{"formula": "V_Ga near the SiO2/GaN(1-100) interface", "case": "6.3 Å into the GaN from interface 1, at a site bonded to 4 N, Fermi level at the VBM of GaN, against α-Ga", "xc": "DFT (r2SCAN)", "remark": "one site in one model; a broken-symmetry spin state; not checked against measurements", "formation energy (charge +1) [eV]": 7.33}
{"formula": "NH2NH adsorbed on Mo(110) precovered with 7.1 CO per nm²", "case": "1.12 nm² cell", "xc": "r²SCAN+rVV10//rev-vdW-DF2", "remark": "the same calculation in rev-vdW-DF2 missed its lab check on clean surfaces", "formation energy (against NH3(g) and H2(g)) [eV]": -0.59, "change in adsorption energy from the clean surface (positive if weaker) [eV]": -0.24}
{"formula": "interstitial O near the interface of amorphous HfO2 on amorphous InGa3Zn2O8", "case": "3.1 Å into the amorphous HfO2 from interface 1, bonded to 1 Hf + 2 O at charge +2, bonded to 4 Hf at charge -2, Fermi level at the VBM of amorphous InGa3Zn2O8, against O2 molecules", "xc": "HISS", "remark": "one site in one model; includes a wider rearrangement of the stack; not converged with the cell's size; its depth differs with its charge; not checked against measurements", "formation energy (charge -1) [eV]": 3.52}
{"formula": "atomic O adsorbed on Ir(111) precovered with 7.8 Cl per nm²", "case": "1.03 nm² cell", "xc": "RPBE//rev-vdW-DF2", "remark": "the same calculation in rev-vdW-DF2 missed its lab check on clean surfaces; the layer rearranges into a higher form than its reference, and a lower one may exist; the search may have missed a lower arrangement of the layer", "formation energy (against H2O(g) and H2(g)) [eV]": 1.93, "change in adsorption energy from the clean surface (positive if weaker) [eV]": 1.09}